Simulation summary

r²SCAN predicts that RbNdCr2O8 (P-3m1) has a m* of holes parallel to the (001) plane of 3.0 m₀ and a m$_{h}$* along c of 27 m₀.
r2SCAN+rVV10 predicts that BeRbP (C2/m) has a hole effective mass along the b axis of 0.18 m₀ and a m$_{h}$* along c of 28 m₀.
r²SCAN gives LaCuSnS3 (P21/m) a hole effective mass along the b axis of 0.63 m₀ and an a-axis hole effective mass of 28 m₀.
r²SCAN predicts that GaSc$_{3}$Li$_{4}$S$_{8}$ (R-3m) has a m* of holes parallel to the (001) plane of 0.55 m₀ and a m$_{h}$* along c of 3.1 m₀.